Calculated properties

Calculations on orthorhombic EuAuCd (Pnma) with DFT (PBE) yield a net spin moment of 0.0 μ_B/atom.